We ran r²SCAN on HSE06 geometries on Ta incorporated on the Al sublattice in wurtzite AlN (charge -1, spin 3/2, about Cs symmetry, nucleus: N with 4 Al at 1.85 to 1.91 Å, 3.53 Å from the atom with the most spin) (remark: sensitive to the k-mesh; in a test radical the isotropic part was over 25% off the all-electron value) and found that its isotropic hyperfine parameter A_iso of ¹⁴N is 13.2 MHz and its nitrogen-14 anisotropic hyperfine parameter (A∥ − a)/2 is 0.96 MHz. We ran r²SCAN on HSE06 geometries on Be on B's site next to a vacancy of N in h-BN [P63/mmc] (at the measured lattice, charge -1, spin 1/2, about C2v symmetry, nucleus: N with 3 B at 1.46 to 1.52 Å, 1.52 Å from the atom with the most spin, mean of 2 alike) (remark: in a test radical the isotropic part was over 25% off the all-electron value) and found that its isotropic hyperfine parameter A_iso of ¹⁴N is -1.49 MHz and its nitrogen-14 anisotropic hyperfine parameter (A∥ − a)/2 is 0.51 MHz. When Sr incorporated on the Ga sublattice in hexagonal GaN (charge +1, spin 1, about Cs symmetry, nucleus: N with 4 Ga at 1.92 to 1.96 Å, 2.84 Å from the atom with the most spin, mean of 2 alike) is calculated with r²SCAN on HSE06 geometries (remark: in a test radical the isotropic part was over 25% off the all-electron value), the isotropic hyperfine parameter A_iso of ¹⁴N is 2.70 MHz and the nitrogen-14 anisotropic hyperfine parameter (A∥ − a)/2 is 1.84 MHz.